Sn4SeS3 [Cm], Cm order with 40% unlike pairs by rev-vdW-DF2 -> relative energy vs. the Cm ordering with 50% heteroatomic pairs -1.351 meV atom⁻¹
Li2PbGeS3Se [Cc] by r²SCAN -> relative energy vs. the Cm ordering with 50% heteroatomic pairs 0.704 meV atom⁻¹
In4TeSeS2 [P1], Cm ordering, 30% unlike pairs by RPA@r2SCAN -> relative energy vs. the Cm ordering with 50% heteroatomic pairs 7.301 meV atom⁻¹
MgAg2SnTe3Se [Cm] by optB88-vdW (remark: doubtful: it includes the strain energy of another functional's geometry) -> relative energy vs. the Cm ordering with 50% heteroatomic pairs 0.002 meV atom⁻¹
Cu2ZnSiS3Te [Cc] by GGA-PBEsol -> relative energy vs. the Cm ordering with 50% heteroatomic pairs 22.70 meV atom⁻¹